Simulation summary

step CH₃OH* + F* → CH₃O* + HF* on Rh(111) with a preadsorbed F coverage of 9.9 nm⁻², in-plane cell area 1.01 nm²
functional: harmonic transition-state theory on optB88-vdW//rev-vdW-DF2
remark: the same calculation in rev-vdW-DF2 missed its lab check on clean surfaces' barriers
common logarithm of the rate constant of the forward reaction in s⁻¹ per site, at 200 °C and unit coverages: 5.9
common logarithm of the rate constant of the forward reaction in s⁻¹ per site, at 300 °C and unit coverages: 7.2
common logarithm of the rate constant of the forward reaction in s⁻¹ per site, at 400 °C and unit coverages: 8.2

In-Ga-O in the amorphous phase (In:Ga at. ratio 3:1), O atom (bonded to 2 In and 1 Ga; 3.91 Å from the defect) at interstitial H (charge -1; as H on metal; nearest metals In at 1.8 Å, In at 2.1 Å, In at 2.8 Å, In at 2.9 Å and In at 3.5 Å)
functional: HSE06 on r²SCAN geometries
remark: such values missed their lab check; a learned potential made the glass; usually not the lowest form at this charge
C_Q(¹⁷O): 5.76 MHz

In₂O₃(111) (bixbyite, Ia-3, fluorinated surface, 3.4 F/nm²), ligand transfer F* + SiBr4 → Br* + SiFBr3, which hands Br to a top In atom (originally bonded to 3 O and 3 F), surface area of 1.78 nm² per cell
functional: r²SCAN+rVV10
equilibrium length of the newly formed Br-In bond in the optimized product structure: 2.75 Å

lone Al atom adsorbed on Pt(111) with both in-plane lattice constants expanded by 3%
functional: DFT (PBEsol)
remark: not checked against measurements
activation energy for adatom hopping along the easiest direction: 0.275 eV
adatom–surface atom exchange barrier, Eex: 0.708 eV

diamond cubic Si, nearest-neighbor Cuᵢ–Ge_Si pair, charge 0, spin 1/2, about C2v symmetry, nucleus: Ge with 4 Si at 2.39 to 2.44 Å and 1 Cu at 2.79 Å, part of the defect, 2.79 Å from the atom with the most spin
functional: PBEsol on HSE06 geometries
remark: probably depends on the cell's size
net unpaired spin inside the atomic Voronoi polyhedron: 0.009 electrons

NiAl [Pm-3m], in shear on (112) along [11-1], other stresses relaxed
functional: r2SCAN meta-GGA
lowest phonon frequency at 10.5% shear strain (small-supercell wavevectors, translational modes excluded, negative if imaginary): 1.92 THz

HCl* → Cl* + H* elementary step on the (110) facet of Mo₃Si (Si termination, 11.8 N/nm² precoverage), in-plane cell area 1.35 nm²
functional: rev-vdW-DF2
remark: not checked against measurements; the surface itself rearranges; the layer rearranges into a lower form than its reference; an adsorbed state may be short-lived; the layer rearranges into a higher form than its reference, and a lower one may exist; the layer has a lower arrangement that the search missed; may include a further rebuilding of the surface
reaction energy relative to isolated adsorbed species, without coadsorbate interactions: -3.00 eV

OsSi [Pm-3m], free-standing 0.83 nm thick (110) film, 4 atomic layers, 300 K, current along [1-10]
functional: PBEsol on rescaled r²SCAN geometries
remark: not checked against measurements
conductance per unit width in the ballistic limit (Fermi energy shifted by -0.2 eV): 6.82 G₀/nm
conductance per unit width in the ballistic limit (Fermi energy shifted by -0.1 eV): 6.82 G₀/nm
conductance per unit width in the ballistic limit (Fermi energy shifted by +0.1 eV): 6.10 G₀/nm
conductance per unit width in the ballistic limit (Fermi energy shifted by +0.2 eV): 5.23 G₀/nm